First-principles data

Within r2SCAN+rVV10, Y3CuAs2O2 in P2_1/m, #11 is found to have a density of 5.94 g/cm³, an energy above competing phases of 65 meV/atom, a cohesive energy of 5.96 eV/atom and a states at Fermi level of 0.07 per eV per atom.
Within r2SCAN, RbFeSiO4 in P312, #149 is found to have a density of 3.45 g/cm³ and a cohesive energy of 5.44 eV/atom.
Ga5BiP4 in Pca2_1, #29 was studied in r2SCAN+rVV10, where its density equals 5.24 g/cm³, its energy above competing phases equals 39 meV/atom, its cohesive energy equals 3.56 eV/atom and its states at Fermi level equals 0.06 per eV per atom.
gallium(III) sulfide (Ga2S3) in C222_1, #20 was studied in r2SCAN+rVV10, where its density equals 3.68 g/cm³ and its cohesive energy equals 3.87 eV/atom. When Ga2S3 (Cc) is measured, the cohesive energy is 3.92 eV per atom (heats of formation). When Ga2S3 (monoclinic, Cc) is measured, the density is 3.7 g/cm³ (298 K).
Within r2SCAN+rVV10, Ca8CoBi3N3 in P4/mmm is found to have a density of 5.26 g/cm³, an energy above competing phases of 31 meV/atom, a cohesive energy of 4.07 eV/atom and a states at Fermi level of 0.09 per eV per atom.
Cu3InAlBi3 in P3m1 was studied in r2SCAN+rVV10, where its density equals 8.86 g/cm³, its energy above competing phases equals 302 meV/atom, its cohesive energy equals 3.11 eV/atom and its states at Fermi level equals 0.43 per eV per atom.
Within r2SCAN+U, TiV3O8 in P1 is found to have a density of 3.92 g/cm³ and an energy above competing phases of 19 meV/atom.
Within r2SCAN+U, ScAl3Mo4O12 in R-3, #148 is found to have a density of 5.51 g/cm³ and an energy above competing phases of 38 meV/atom.
AgScSe2 in P3m1, #156 (nonmagnetic calculation) was studied in r2SCAN+rVV10, where its density equals 5.50 g/cm³ and its cohesive energy equals 4.44 eV/atom. In the lab, AgScSe2 (orthorhombic, AgErSe2 type, P212121) shows a density of 5.33 g/cm³ (X-ray density).
K14LaTcSi4O20 in I-4, #82 was studied in r2SCAN, where its density equals 2.97 g/cm³, its energy above competing phases equals 61 meV/atom and its cohesive energy equals 4.73 eV/atom.
Within r2SCAN, NaCaAuHgAs2 in P2_1/m, #11 is found to have a density of 7.20 g/cm³, an energy above competing phases of 30 meV/atom, a cohesive energy of 2.77 eV/atom and a states at Fermi level of 0.02 per eV per atom.
Within r2SCAN, Ca3La2N4 in C2/m, #12 is found to have a density of 4.70 g/cm³, an energy above competing phases of 46 meV/atom and a cohesive energy of 4.86 eV/atom.
Within r2SCAN, NaBaP in P63/mmc is found to have a density of 3.71 g/cm³, an energy above competing phases of 53 meV/atom and a cohesive energy of 3.09 eV/atom.
PtIn2Se5 in I4_1, #80 was studied in r2SCAN+rVV10, where its density equals 6.63 g/cm³, its energy above competing phases equals 28 meV/atom and its cohesive energy equals 3.67 eV/atom.
Within r2SCAN, Sr2LaGaS5 in Pna2_1, #33 is found to have a density of 4.10 g/cm³, an energy above competing phases of 54 meV/atom and a cohesive energy of 4.80 eV/atom.
SrCaMoO5 in Pna2_1, #33 was studied in r2SCAN, where its density equals 4.73 g/cm³ and its cohesive energy equals 5.78 eV/atom.